DFT results

Crystal; Symmetry; System; Functional; Debye temperature derived from elastic moduli [K]
TaAgGa₂; P4/mmm; same cell size and shape as TaCuGa₂; r²SCAN; 370.7
CdHgZn₂Te₄; Pm; -; r²SCAN; 183.2
Sc₂InO; R3̄m; -; PBEsol; 463.1
Pd₈InSn₂; C2/m; same cell size and shape as Au₈InSn₂; PBEsol; 178.2
indium antimonate (InSbO₄); Cmcm; -; r²SCAN; 300.7
ZrWV₂C₄; C2/m; -; PBEsol; 720.4
CrOs3; Pmmn; -; r²SCAN; 475.6
3R-calcium disilicide; R3̄m; -; r²SCAN; 542.7
HgGa₂O₂Se₂; P1; -; r²SCAN; 232.2
AlIn₃Ga₄As₆Sb₂; Pm; -; PET-OMAD-S (machine-learned potential); 257.8
NaLaCu₂I₆; R3̄; -; PBEsol; 102.5
ordered Si₀.₅Ge₀.₅; Pmma; -; BLYP; 438.0